Simulation summary

Calculations on Zn₇Fe₂₂O₄₀ (#8) with r²SCAN+U yield a formation enthalpy of -1.66 eV per atom.
With r²SCAN+rVV10, we obtain for a Na₂MgSc₂Te₅(011̄4) slab (#156) a surface energy σ of 0.48 J/m².
Calculations on MgAlSb (#164) with r²SCAN+rVV10 yield a net magnetic moment μ of 0.00 μ_B/atom.
With r2SCAN meta-GGA, we obtain for AlGe3MoN5 (P-1) a volume per atom of 14.5 Å³/atom.
Calculations on an ordered Cd₀.₅Zn₀.₅S(100) slab (#31) with r2SCAN meta-GGA yield a valence band maximum below the vacuum level of 6.28 eV.
Calculations on Ir2B (P63/mmc) with r2SCAN meta-GGA yield a formation enthalpy of -0.15 eV per atom.
With r2SCAN meta-GGA, we obtain for a Nowotny–Juza LiMgAs(211) slab a surface energy σ of 0.93 J/m².
Calculations on Nb₂SeS₂ (#182) with r²SCAN+rVV10 yield a maximum magnetic moment on an individual atom of 1.09 Bohr magnetons, a magnetization of 0.00 T and an E(lowest non-FM order) − E(FM) of -19 meV per magnetic atom.
Calculations on TiMn₂GaC₂ (#194) with DFT (PBEsol) yield a formation enthalpy of -0.44 eV per atom.
Calculations on TiMn₇Ni₈As₈ (#216) with r2SCAN meta-GGA yield a maximum magnetic moment on an individual atom of 3.80 Bohr magnetons, a magnetization of 0.95 T, an unsigned degree of spin polarisation at E_F of 97 % and an E(lowest non-FM order) − E(FM) of 62 meV per magnetic atom.
With HSE06 hybrid DFT, we obtain for BaGeIrO₆ (#163) a calculated E_g of 1.68 eV.
Calculations on CuPd₂F₆ (#61) with r2SCAN meta-GGA yield a maximum magnetic moment on an individual atom of 1.36 Bohr magnetons, a magnetization of 0.00 T and an E(lowest non-FM order) − E(FM) of -64 meV per magnetic atom.
Calculations on LiPtSb (#194) with r2SCAN meta-GGA yield a calculated E_g of 0.00 eV.
With r2SCAN meta-GGA, we obtain for HgCd₂O₃ (#166) a net magnetic moment μ of 0.00 μ_B/atom.
With r2SCAN meta-GGA, we obtain for Cr4O7 (P-1) a G of 115 GPa and a Young modulus of 295 GPa.
With r2SCAN meta-GGA, we obtain for Ga₅Si (#10) a calculated E_g of 0.00 eV.
Calculations on CsLiMgH₄ (#4) with r2SCAN meta-GGA yield a net magnetic moment μ of 0.00 μ_B/atom.
Calculations on La₂ZnNiS₆ (#2) with r²SCAN+rVV10 yield a net magnetic moment μ of 0.00 μ_B/atom.
Calculations on a HfCuSi(210) slab (#62) with r2SCAN meta-GGA yield a surface energy σ of 1.83 J/m².
With DFT (PBEsol), we obtain for LiTiO₂ (#12) a volumetric mass density of 4.16 g/cm³, a signed distance to the hull of all other phases (positive above) of 18 meV per atom and a density of states at the Fermi energy of 0.32 per eV per atom. In the lab, LiTiO2 (Fm-3m) shows a density of 3.8 g/cm³ (powder, cubic, disordered Li and Ti).
With r²SCAN+rVV10, we obtain for InSb (#58) a G of 21 GPa and a Young modulus of 53 GPa. Measurements on InSb (zincblende, F-43m) find a shear modulus of 24.2 GPa (isotropic polycrystal average) and a Young's modulus of 61.9 GPa (isotropic polycrystal average).
Calculations on Sc2VN3 (C2/m) with r2SCAN meta-GGA yield a volume per atom of 10.5 Å³/atom.
With r2SCAN meta-GGA, we obtain for In2NbO5 (P63/mmc) a volumetric mass density of 5.67 g/cm³, a signed distance to the hull of all other phases (positive above) of 288 meV per atom, a cohesion energy of 5.16 eV per atom and a density of states at the Fermi energy of 0.05 per eV per atom.
Calculations on Cu₃MgSi₄O₁₂ (#10) with r²SCAN+U yield a volume per atom of 11.6 Å³/atom.